DFT results

SG4 run on HfZrZnN (space group Amm2), 1 + 1 superlattice (remark: doubtful: it includes the strain energy of another functional's geometry) finished: formation enthalpy = -1.1 eV/atom
MACE-MPA-0 (machine-learned potential) run on BCCoSc (space group Pmm2), (1,1) superlattice finished: GH = 70.53 GPa, E_VRH = 180.2 GPa, isotropic Poisson ratio (VRH) = 0.277, polycrystalline P-wave velocity = 6.930 km/s, shear sound speed (polycrystalline) = 3.847 km/s, elastic Debye temperature θD = 573.0 K
DD-r²SCANH run on F₂MgP₂Sr₂Zn (space group P2₁/m), (2,2) superlattice finished: strong-absorption onset (α = 10 μm⁻¹) = 3.866 eV, R(589 nm) = 18.50 %, n at 589 nm = 2.509, k at 589 nm = 0.000, n at 193 nm = 1.982, k at 193 nm = 2.654
PBEsol run on CoN (cobalt mononitride) (space group F4̄3m) finished: density of states within about 0.4 eV of the Fermi energy = 0.702 states/eV per atom